Computed values

Compound & Space group & System & Method & Remark & Result \\
\hline
ZrTi$_3$Te$_4$P$_2$ & - & sheet & DFT-LDA & doubtful: it includes the strain energy of another functional's geometry & energy of mixing from Ti2Te2P and Zr2Te2P as such sheets 14.47 meV/atom \\
HfZrSi$_2$O$_8$ & I-4m2, no. 119 & - & DFT (PBEsol) & doubtful & mean electron effective mass 1.90 electron masses \\
Sr8Pt3Au5As8 & Amm2 & - & MACE-MPA-0 (machine-learned potential) & - & formation energy -0.97 eV per atom \\
CsI2In & #164 & - & HSE06@PBE & - & computed band gap 2.99 eV \\